Calculated properties

hydroxylated m-HfO2(-111) slab with 2.3 singly coordinated and 2.3 bridge-bonded OH groups per nm² of surface, N atom (bonded to 2 C and Ta; one of 5 alike) of intact adsorbed Ta(NMe2)5, 0.76 nm⁻² coverage by r²SCAN ΔSCF on r²SCAN+rVV10 geometries (remark: not checked against measurements; at best metastable, as a reacted form is lower) → N 1s core-level shift referenced to N with 2 C neighbours and one Ta neighbour in Ta(NMe2)5 vapour, averaged over 5 such atoms -0.73 eV, initial-state effect on the N 1s CLBE shift, referenced to N bonded to 2 C and Ta in Ta(NMe2)5 vapor, mean over 5 such atoms 0.25 eV, screening part of the nitrogen 1s chemical shift, ref. N bound to 2 C and Ta in gaseous PDMAT, averaged over 5 such atoms -0.98 eV